DFT results

When ZrNi5 in F-43m, no. 216 is calculated with DFT-r2SCAN (remark: doubtful), the electronic density of states near the Fermi level (within about 0.4 eV) is 0.973 states/eV per atom.
We ran DFT-PBE on Te-site Se (Se_Te) (next to 3 Ag and 1 As) in AgCuAs2Te2 in Pmn21, no. 31 (1 out of 8) and found that its substitutional energy is -0.23 eV.
When C substituting for N (next to 2 Hf and 4 Ti) in HfTi5N6 in P-1 (1 in 12) is calculated with RPBE (remark: doubtful: it includes the strain energy of another functional's geometry), the substitutional energy is 1.12 eV.
We ran HSEsol on a 2D sheet of Sb2SeTe2 in R3m, no. 160 (3L) (remark: doubtful) and found that its EA is 4.16 eV.